Relaxed structures from a DFT study of interstitial Ag at the Zn core of the 30° Shockley partial in ZnS (F-43m)

They can include metastable forms and reference structures, such as a clean host or a free molecule. Learned potentials proposed many of the starting structures, and made any amorphous part.

The defect in the dipole's cell (AgS288Zn288, charge -3), relaxed in r2SCAN:
577
Lattice="20.4859 -18.6917 0.9476 19.2474 18.6917 -1.1336 0 0 15.2456" pbc="T T T"
Zn 25.911 9.76 -0.557
Zn 23.731 6.663 -0.481
S 10.459 8.919 -0.526
S 23.705 8.99 -0.469
S 25.899 12.078 -0.498
S 14.908 5.801 -0.393
S 21.545 5.851 -0.401
Zn 17.107 6.584 -0.372
S 17.1 8.926 -0.39
Zn 12.671 9.686 -0.435
Zn 19.301 9.718 -0.403
S 12.7 12.029 -0.414
S 19.316 12.055 -0.367
Zn 14.907 12.815 -0.36
Zn 21.519 12.856 -0.406
S 21.556 15.187 -0.331
Zn 17.176 15.951 -0.281
Zn 19.603 0.393 -0.093
Zn 12.99 0.323 -0.02
S 22.017 -3.489 0.109
Zn 17.567 -2.723 0.103
Zn 24.222 -2.658 0.114
S 15.395 -3.52 0.176
S 26.545 -6.552 0.264
Zn 15.445 -5.838 0.253
S 28.766 -3.351 0.318
S 13.271 -6.659 0.362
Zn 28.751 -5.717 0.369
Zn 11.039 -2.74 0.394
Zn 8.862 -5.846 0.552
S 8.843 -3.545 0.642
Zn 31.048 -2.687 0.618
S 35.455 -3.541 0.665
Zn 4.52 -2.701 0.745
Zn 29.278 0.495 0.675
S 37.812 -0.402 0.769
Zn 35.624 0.381 0.813
S 4.589 -0.366 0.854
S 31.483 -0.439 0.95
Zn 2.429 0.424 0.922
Zn 9.137 0.306 0.968
S 35.753 2.719 0.984
Zn 4.834 3.532 1.102
Zn 31.4 3.539 1.103
S 9.322 2.675 1.227
S 31.45 5.875 1.171
S 29.222 2.867 1.286
Zn 7.123 6.614 1.266
Zn 27.03 6.689 1.3
S 27.011 9.008 1.345
Zn 24.919 3.581 1.407
S 11.559 5.758 1.427
S 24.837 5.914 1.42
Zn 22.608 9.749 1.45
Zn 24.816 12.869 1.422
Zn 11.57 3.373 1.468
S 18.235 5.831 1.538
Zn 13.764 6.547 1.5
Zn 20.433 6.615 1.506
S 13.778 8.9 1.476
S 20.409 8.951 1.5
Zn 15.981 9.691 1.512
S 16.01 12.033 1.543
S 22.609 12.077 1.492
Zn 18.213 12.83 1.542
S 16.111 2.71 1.603
S 22.743 2.753 1.573
Zn 18.3 3.492 1.61
S 18.269 15.166 1.617
Zn 20.475 15.974 1.585
Zn 22.937 0.422 1.731
S 20.735 -0.372 1.824
Zn 16.306 0.376 1.817
S 14.161 -0.415 1.89
S 23.088 -15.93 2.034
S 18.705 -3.492 2.015
Zn 20.897 -2.699 1.997
Zn 26.471 0.682 2.006
Zn 18.695 -15.167 2.066
S 18.772 -12.83 2.134
S 25.377 -12.814 2.129
Zn 20.973 -12.031 2.109
S 21.008 -9.691 2.129
Zn 23.215 -8.891 2.138
S 23.234 -6.548 2.106
Zn 18.758 -5.82 2.101
Zn 25.444 -5.716 2.148
S 25.479 -3.356 2.054
Zn 14.265 -2.734 2.076
Zn 14.393 -12.062 2.212
S 27.625 -9.72 2.214
Zn 16.586 -8.939 2.173
S 16.569 -6.614 2.156
S 14.4 -9.739 2.252
Zn 29.842 -8.958 2.309
S 29.855 -6.603 2.283
Zn 12.164 -5.878 2.274
S 12.129 -3.588 2.264
Zn 27.765 -2.655 2.324
Zn 9.976 -8.946 2.385
S 9.959 -6.635 2.442
Zn 32.083 -5.879 2.442
S 32.147 -3.552 2.525
S 5.582 -3.502 2.637
Zn 34.36 -2.755 2.583
Zn 7.798 -2.697 2.569
S 28.374 -0.431 2.728
Zn 38.891 0.404 2.687
S 1.335 -0.379 2.821
S 7.834 -0.388 2.753
S 34.638 -0.431 2.757
Zn 5.707 0.414 2.765
Zn 32.475 0.383 2.836
Zn 34.681 3.509 2.905
S 32.501 2.722 2.994
S 5.929 2.754 3.007
Zn 8.199 3.443 3.117
Zn 30.35 6.653 3.083
Zn 28.171 3.656 3.166
S 8.218 5.811 3.178
S 28.134 5.96 3.21
S 26.026 2.79 3.321
Zn 10.445 6.547 3.315
Zn 23.736 6.642 3.337
S 10.456 8.91 3.28
S 23.707 8.972 3.349
Zn 25.905 9.76 3.264
S 25.896 12.077 3.318
S 12.756 2.665 3.414
S 14.902 5.804 3.416
S 21.544 5.849 3.412
Zn 17.101 6.587 3.435
S 17.095 8.929 3.42
Zn 12.669 9.675 3.378
Zn 19.296 9.72 3.406
S 12.702 12.019 3.403
S 19.313 12.056 3.443
Zn 21.515 12.856 3.405
S 19.431 2.729 3.526
Zn 14.945 3.455 3.485
Zn 21.62 3.513 3.464
Zn 14.909 12.806 3.455
S 21.554 15.187 3.481
Zn 17.182 15.946 3.536
S 10.927 -0.548 3.705
S 17.434 -0.395 3.735
S 24.041 -0.362 3.693
Zn 19.602 0.397 3.697
Zn 12.985 0.325 3.787
Zn 21.993 -15.152 3.944
S 22.053 -3.473 3.913
Zn 17.569 -2.721 3.908
Zn 24.263 -2.669 3.925
S 19.785 -15.949 3.968
S 22.067 -12.812 4.013
Zn 17.677 -12.051 4.047
Zn 24.28 -12.033 4.033
S 24.309 -9.688 4.049
Zn 19.892 -8.924 4.035
S 19.888 -6.592 4.007
Zn 22.089 -5.803 4.002
S 15.397 -3.518 3.985
S 15.487 -12.851 4.109
S 17.696 -9.719 4.074
Zn 26.524 -8.918 4.109
S 26.542 -6.567 4.071
Zn 15.447 -5.837 4.062
Zn 13.289 -8.969 4.165
S 13.273 -6.658 4.172
Zn 28.78 -5.865 4.22
Zn 11.037 -2.74 4.205
S 11.086 -9.719 4.278
S 28.845 -3.537 4.251
Zn 8.859 -5.847 4.365
Zn 31.068 -2.759 4.442
S 8.84 -3.546 4.454
S 35.461 -3.549 4.488
Zn 4.518 -2.702 4.557
S 37.836 -0.408 4.605
Zn 29.287 0.476 4.637
S 4.589 -0.368 4.667
S 31.387 -0.438 4.722
Ag 26.222 0.306 4.669
Zn 2.428 0.422 4.736
Zn 35.662 0.384 4.678
Zn 9.133 0.305 4.778
S 35.759 2.72 4.812
Zn 4.832 3.527 4.913
Zn 31.431 3.529 4.904
S 9.319 2.673 5.037
S 29.241 2.769 5.033
S 31.436 5.853 4.98
Zn 7.12 6.603 5.077
Zn 27.018 6.671 5.124
Zn 24.899 3.507 5.24
S 11.556 5.755 5.239
S 24.84 5.847 5.234
S 27.004 8.987 5.163
Zn 24.812 12.868 5.236
Zn 11.567 3.371 5.278
S 18.226 5.831 5.345
Zn 13.76 6.544 5.313
Zn 20.422 6.616 5.311
S 13.774 8.898 5.292
S 20.403 8.951 5.308
Zn 15.977 9.689 5.325
Zn 22.601 9.747 5.256
S 22.606 12.075 5.301
S 16.103 2.709 5.409
S 22.718 2.73 5.382
Zn 18.289 3.493 5.412
S 16.009 12.03 5.36
Zn 18.213 12.827 5.356
S 18.271 15.163 5.435
Zn 20.476 15.973 5.398
Zn 22.874 0.397 5.539
S 20.704 -0.391 5.622
Zn 16.297 0.374 5.617
S 14.153 -0.418 5.696
S 23.085 -15.932 5.846
S 18.699 -3.501 5.82
Zn 20.891 -2.718 5.794
Zn 18.703 -15.167 5.885
S 18.77 -12.831 5.949
S 25.373 -12.819 5.939
Zn 20.972 -12.035 5.923
S 21.001 -9.697 5.942
S 23.22 -6.564 5.919
Zn 18.753 -5.829 5.907
S 25.448 -3.416 5.879
Zn 14.26 -2.738 5.884
Zn 14.387 -12.073 6.022
S 27.623 -9.734 6.022
Zn 16.58 -8.947 5.983
Zn 23.208 -8.906 5.953
S 16.564 -6.622 5.965
Zn 25.435 -5.771 5.966
S 14.392 -9.751 6.062
Zn 29.851 -9.009 6.139
S 29.88 -6.664 6.137
Zn 12.159 -5.885 6.084
S 12.124 -3.594 6.074
Zn 27.716 -2.748 6.126
Zn 9.969 -8.958 6.196
S 9.954 -6.646 6.253
Zn 32.093 -5.894 6.263
S 27.954 -0.414 6.348
S 32.157 -3.557 6.36
S 5.581 -3.503 6.449
Zn 34.373 -2.766 6.406
Zn 7.797 -2.699 6.381
Zn 38.901 0.403 6.52
S 1.342 -0.381 6.641
S 7.833 -0.39 6.565
S 34.553 -0.429 6.567
Zn 5.707 0.413 6.577
Zn 32.383 0.383 6.655
Zn 34.67 3.502 6.726
S 32.478 2.713 6.814
S 5.929 2.752 6.819
Zn 8.199 3.439 6.93
Zn 30.329 6.624 6.897
Zn 28.142 3.545 6.958
S 8.218 5.807 6.991
S 28.125 5.865 7.001
Zn 10.448 6.535 7.136
Zn 23.725 6.634 7.131
S 10.463 8.895 7.112
Zn 25.9 9.753 7.078
S 25.893 12.07 7.13
S 12.751 2.661 7.225
S 25.98 2.71 7.18
S 14.898 5.8 7.228
S 21.532 5.847 7.216
Zn 17.096 6.585 7.246
S 17.092 8.926 7.231
S 23.701 8.964 7.151
Zn 12.671 9.674 7.198
Zn 19.292 9.719 7.216
S 12.704 12.02 7.229
Zn 21.514 12.858 7.213
S 19.412 2.724 7.328
Zn 14.94 3.451 7.295
Zn 21.595 3.514 7.272
S 19.313 12.054 7.254
Zn 14.911 12.806 7.273
S 21.557 15.188 7.292
Zn 17.182 15.946 7.351
S 10.923 -0.554 7.514
S 17.412 -0.404 7.537
S 23.979 -0.402 7.492
Zn 19.572 0.394 7.496
Zn 12.98 0.321 7.596
S 22.016 -3.491 7.721
Zn 17.559 -2.731 7.714
Zn 24.226 -2.729 7.75
Zn 26.117 0.404 7.652
S 19.787 -15.951 7.788
Zn 21.995 -15.157 7.759
S 22.064 -12.818 7.825
Zn 24.279 -12.043 7.845
Zn 19.88 -8.936 7.848
S 19.869 -6.605 7.818
Zn 22.07 -5.823 7.814
S 15.388 -3.528 7.793
S 15.471 -12.859 7.923
Zn 17.665 -12.06 7.86
S 17.683 -9.729 7.885
S 24.305 -9.7 7.862
Zn 26.523 -8.941 7.921
S 26.533 -6.592 7.889
Zn 15.437 -5.848 7.872
Zn 13.275 -8.985 7.975
S 13.263 -6.673 7.982
Zn 28.767 -5.877 8.032
S 28.812 -3.541 8.048
Zn 11.034 -2.746 8.017
S 11.071 -9.748 8.087
Zn 8.856 -5.854 8.176
S 8.838 -3.552 8.265
S 35.46 -3.548 8.311
Zn 31.035 -2.777 8.261
Zn 4.52 -2.702 8.369
S 37.796 -0.405 8.413
S 4.596 -0.368 8.481
S 31.198 -0.434 8.503
Zn 35.61 0.378 8.49
Zn 29.1 0.458 8.494
Zn 9.134 0.304 8.59
Zn 2.437 0.422 8.551
S 35.744 2.713 8.627
Zn 4.836 3.526 8.726
Zn 31.4 3.515 8.732
S 29.207 2.743 8.85
S 31.416 5.841 8.795
S 9.321 2.673 8.851
Zn 7.122 6.601 8.89
Zn 27.026 6.638 8.926
S 24.827 5.866 9.03
S 27.006 8.962 8.963
Zn 24.812 12.87 9.046
Zn 11.57 3.367 9.095
Zn 24.861 3.541 9.065
S 11.559 5.751 9.059
Zn 13.763 6.54 9.129
Zn 20.415 6.618 9.12
S 13.779 8.894 9.107
S 20.4 8.952 9.116
Zn 15.982 9.686 9.141
Zn 22.595 9.755 9.055
S 22.605 12.081 9.108
S 16.096 2.704 9.219
S 22.689 2.733 9.182
Zn 18.279 3.491 9.223
S 18.222 5.829 9.154
S 16.015 12.027 9.173
Zn 18.217 12.826 9.169
S 18.275 15.161 9.245
Zn 20.479 15.972 9.21
S 20.665 -0.399 9.412
Zn 16.285 0.369 9.425
Zn 22.827 0.404 9.356
S 14.144 -0.425 9.506
S 18.679 -3.511 9.63
Zn 20.867 -2.725 9.612
S 27.261 -0.408 9.558
S 23.09 -15.933 9.659
Zn 18.691 -15.174 9.699
Zn 20.961 -12.049 9.735
S 23.184 -6.597 9.731
Zn 18.74 -5.838 9.721
S 25.346 -3.493 9.692
Zn 14.257 -2.744 9.696
S 18.759 -12.84 9.76
S 25.375 -12.821 9.751
Zn 14.368 -12.082 9.838
S 20.985 -9.713 9.754
S 27.625 -9.737 9.837
Zn 16.568 -8.956 9.795
Zn 23.192 -8.933 9.765
S 16.551 -6.631 9.776
Zn 25.397 -5.828 9.783
Zn 27.564 -2.722 9.842
S 14.379 -9.76 9.874
Zn 12.155 -5.892 9.896
S 12.121 -3.601 9.886
Zn 9.965 -8.968 10.007
Zn 29.847 -8.994 9.956
S 29.87 -6.646 9.953
S 9.951 -6.656 10.063
Zn 32.083 -5.873 10.079
S 32.129 -3.534 10.179
Zn 34.346 -2.752 10.216
Zn 7.798 -2.699 10.193
S 5.583 -3.503 10.261
Zn 38.896 0.402 10.315
S 1.338 -0.381 10.447
S 7.838 -0.391 10.378
S 34.458 -0.412 10.357
Zn 5.713 0.414 10.391
Zn 32.249 0.383 10.489
Zn 34.639 3.497 10.537
S 32.447 2.718 10.634
S 5.933 2.754 10.633
Zn 8.202 3.443 10.743
Zn 30.318 6.621 10.721
Zn 28.125 3.516 10.814
S 8.219 5.812 10.806
S 28.121 5.858 10.811
Zn 10.447 6.546 10.95
Zn 23.708 6.672 10.924
S 10.46 8.909 10.927
Zn 25.907 9.753 10.878
S 25.897 12.071 10.935
S 12.758 2.659 11.041
S 25.936 2.77 10.969
S 14.905 5.797 11.043
S 21.527 5.854 11.02
S 17.099 8.923 11.045
S 23.697 8.994 10.951
Zn 12.671 9.68 11.007
Zn 19.298 9.717 11.031
S 12.704 12.024 11.032
Zn 21.517 12.856 11.026
S 19.4 2.723 11.136
Zn 14.947 3.448 11.113
Zn 21.58 3.52 11.085
Zn 17.104 6.581 11.064
S 19.317 12.053 11.068
Zn 14.911 12.812 11.079
S 21.558 15.187 11.104
Zn 17.179 15.949 11.155
S 10.93 -0.552 11.331
S 17.394 -0.41 11.345
S 23.894 -0.395 11.264
Zn 19.549 0.392 11.299
Zn 26.036 0.468 11.306
Zn 12.989 0.319 11.416
S 21.986 -3.498 11.536
Zn 17.556 -2.734 11.532
S 19.787 -15.953 11.594
Zn 21.995 -15.158 11.569
S 22.064 -12.82 11.636
S 19.857 -6.612 11.63
Zn 22.056 -5.827 11.629
S 15.384 -3.531 11.607
Zn 24.188 -2.707 11.567
S 15.462 -12.862 11.734
Zn 17.655 -12.065 11.672
Zn 24.279 -12.044 11.656
S 17.676 -9.734 11.696
S 24.306 -9.702 11.673
Zn 19.872 -8.943 11.66
Zn 26.525 -8.935 11.734
S 26.532 -6.589 11.7
Zn 15.435 -5.85 11.686
Zn 13.272 -8.987 11.791
S 13.261 -6.674 11.794
Zn 28.745 -5.785 11.817
S 28.753 -3.435 11.774
Zn 11.037 -2.745 11.828
S 11.07 -9.748 11.899
Zn 8.859 -5.852 11.986
S 8.841 -3.551 12.076
S 35.458 -3.543 12.106
Zn 30.997 -2.671 12.071
Zn 4.521 -2.701 12.181
S 37.794 -0.403 12.202
Zn 35.607 0.379 12.247
S 4.594 -0.367 12.291
S 31.086 -0.367 12.34
Zn 9.139 0.305 12.403
Zn 2.434 0.423 12.359
S 35.743 2.715 12.422
Zn 4.837 3.531 12.538
Zn 31.357 3.525 12.564
S 31.425 5.858 12.611
S 9.324 2.674 12.663
S 29.187 2.791 12.702
Zn 7.124 6.614 12.703
Zn 27.03 6.661 12.729
Zn 24.835 3.638 12.834
S 24.811 5.95 12.821
S 27.011 8.987 12.769
Zn 11.573 3.37 12.906
S 11.562 5.755 12.868
Zn 13.766 6.544 12.939
Zn 20.43 6.614 12.941
S 13.782 8.897 12.915
S 20.408 8.95 12.932
Zn 15.984 9.689 12.95
Zn 22.604 9.752 12.876
S 22.609 12.08 12.923
Zn 24.816 12.869 12.854
S 16.109 2.704 13.038
S 22.683 2.752 12.983
Zn 18.297 3.486 13.049
S 18.234 5.826 12.972
S 16.014 12.031 12.981
Zn 18.216 12.829 12.979
Zn 20.477 15.973 13.02
Zn 22.779 0.415 13.13
S 18.272 15.165 13.052
S 20.623 -0.397 13.217
S 27.044 -0.397 13.15
S 14.159 -0.42 13.326
Zn 16.306 0.37 13.254
S 18.681 -3.51 13.448
Zn 20.872 -2.715 13.437
S 23.091 -15.931 13.47
Zn 18.687 -15.173 13.503
Zn 20.962 -12.048 13.544
S 23.18 -6.599 13.541
Zn 18.743 -5.835 13.536
S 25.328 -3.5 13.489
Zn 14.263 -2.739 13.511
S 18.76 -12.838 13.568
S 25.378 -12.815 13.564
S 20.986 -9.713 13.564
Zn 16.573 -8.952 13.609
Zn 23.192 -8.932 13.574
S 16.555 -6.627 13.59
Zn 25.389 -5.822 13.589
Zn 27.52 -2.634 13.596
Zn 29.133 0.556 13.588
Zn 14.372 -12.076 13.652
S 14.386 -9.752 13.687
S 27.625 -9.72 13.653
S 29.853 -6.592 13.74
Zn 12.161 -5.884 13.709
S 12.127 -3.593 13.699
Zn 9.971 -8.956 13.819
Zn 29.839 -8.95 13.758
S 9.957 -6.644 13.874
Zn 32.08 -5.857 13.873
S 32.131 -3.526 13.95
Zn 7.799 -2.698 14.003
Zn 34.348 -2.743 14.013
S 5.584 -3.502 14.072
S 34.539 -0.414 14.14
Zn 38.889 0.404 14.114
S 7.837 -0.389 14.189
Zn 5.711 0.415 14.202
Zn 32.328 0.355 14.205
S 1.333 -0.379 14.253
Zn 34.643 3.498 14.338
S 32.466 2.71 14.429
S 5.933 2.755 14.444
Zn 30.336 6.651 14.53
Zn 8.202 3.446 14.553
Zn 28.145 3.611 14.622
S 8.22 5.815 14.615
S 28.129 5.945 14.634
S 25.935 2.914 14.683
Zn 10.446 6.554 14.753
S 12.76 2.663 14.852
Zn 14.95 3.452 14.924
Zn 21.618 3.513 14.912
S 23.832 -0.39 15.015
Zn 26.01 0.539 15.01
S 19.43 2.725 14.965
S 10.931 -0.547 15.141
S 17.432 -0.397 15.177
S 19.787 -15.95 15.399
Zn 21.995 -15.152 15.378
S 22.068 -12.812 15.446
S 19.872 -6.603 15.444
Zn 22.071 -5.813 15.443
S 15.476 -12.858 15.542
Zn 17.665 -12.059 15.482
Zn 24.283 -12.03 15.469
S 17.687 -9.726 15.508
S 24.315 -9.685 15.484
Zn 19.883 -8.933 15.472
Zn 26.531 -8.904 15.549
Zn 13.286 -8.97 15.602
S 11.084 -9.719 15.713
